Computed values

When the Pb3SnS3Se(11-20) surface in R3m (10.4 Å film) is calculated with r²SCAN (remark: doubtful: the cell's symmetry or starting geometry may have kept it from a lower structure), the surface energy is 0.35 J/m^2.
We ran HSE12s on the AuInBi(11-20) surface in P63mc (9.0 Å film) (remark: doubtful: it includes the strain energy of another functional's geometry) and found that its surface energy is 0.29 J/m^2.
When the TiNb5Mo6(001) surface in Immm (13.5 Å film) is calculated with vdW-DF3-opt2 (remark: doubtful: it includes the strain energy of another functional's geometry), the surface energy is 2.81 J/m^2.
When the rock-salt CdO(001) surface (7.1 Å film) is calculated with SevenNet-0 (machine-learned potential), the surface energy is 0.53 J/m^2. As measured, CdO (Fm-3m) has a mean surface energy of 0.5 J/m² (rough surface enthalpy from heat of dissolution of powder, heat of solution calorimetry).
When the In3B2PAs4(010) surface in Imm2 (7.6 Å film) is calculated with PET-OMat-S (machine-learned potential), the surface energy is 0.39 J/m^2.
We ran PET-OMat-S (machine-learned potential) on the MgCuZn2Se4(100) surface in I-42m (5.6 Å film) and found that its surface energy is 0.76 J/m^2.
We ran optB86b-vdW on the HfPdAgAl(110) surface in F-43m (11.4 Å film) (remark: doubtful: it includes the strain energy of another functional's geometry) and found that its surface energy is 1.65 J/m^2.
When the Nb(10-10) surface in P63/mmc (14.1 Å film) is calculated with r²SCAN+rVV10, the surface energy is 2.53 J/m^2. Experiment gives Nb (Im-3m) a mean surface energy of 2.21 J/m² (at melting point, in vacuum, zero creep).
When the (11-20) surface of LaAu2AgAl2 in P-3m1 (11.0 Å film) is calculated with DFT-LDA (remark: doubtful: it includes the strain energy of another functional's geometry), the surface energy is 1.29 J/m^2.
We ran vdW-DF-cx on the La3NPBi(010) surface in P21/m (8.6 Å film) (remark: doubtful: it includes the strain energy of another functional's geometry) and found that its surface energy is 1.08 J/m^2.
When the Ta2Mo3(001) surface in P4/mmm (8.0 Å film) is calculated with MACE-MPA-0 (machine-learned potential), the surface energy is 3.68 J/m^2.
When the EuFCl(100) surface in P4/nmm (6.0 Å film) is calculated with GGA-PBEsol, the surface energy is 0.58 J/m^2.
We ran GGA-PBEsol on the NaCrSe2(11-20) surface in R3m (5.6 Å film) and found that its surface energy is 0.74 J/m^2.
When the Pt2Ni(001) surface in I41/amd (17.1 Å film) is calculated with vdW-DF-C09 (remark: doubtful: it includes the strain energy of another functional's geometry), the surface energy is 2.90 J/m^2.
We ran r²SCAN on the CuZnAs(11-20) surface in P63mc (8.2 Å film) and found that its surface energy is 0.78 J/m^2.
When the VPd3Cu2(110) surface in P4/mmm (11.6 Å film) is calculated with HSE (remark: doubtful: it includes the strain energy of another functional's geometry), the surface energy is 1.57 J/m^2.
We ran HSE on the Ba2Au6ZnGa(11-20) surface in R-3m (10.3 Å film) (remark: doubtful: it includes the strain energy of another functional's geometry) and found that its surface energy is 0.57 J/m^2.
We ran rMS-RPBEl on the Ca2MgO3(001) surface in Immm (9.8 Å film) (remark: doubtful: it includes the strain energy of another functional's geometry) and found that its surface energy is 1.31 J/m^2.
When the YbFe2(10-10) surface in P63/mmc (4.3 Å film) is calculated with optPBE-vdW (remark: doubtful: it includes the strain energy of another functional's geometry), the surface energy is 0.94 J/m^2.
When the (100) surface of SrZn2Ge2 in P4/nmm (8.7 Å film) is calculated with r²SCAN, the surface energy is 0.80 J/m^2.
We ran GGA-PBEsol on the (100) surface of zircon-type LuVO4 in I41/amd (7.0 Å film) and found that its surface energy is 0.58 J/m^2.
When the TaNbMnB4(010) surface in Imm2 (4.8 Å film) is calculated with GGA-PBEsol, the surface energy is 3.87 J/m^2.
We ran HSE on the Hf5Ru4Zn(101) surface in P4/mmm (12.6 Å film) (remark: doubtful: it includes the strain energy of another functional's geometry) and found that its surface energy is 2.80 J/m^2.
We ran GGA-PBEsol on the Rh2NiGa3(101) surface in P4/mmm (11.3 Å film) and found that its surface energy is 2.02 J/m^2.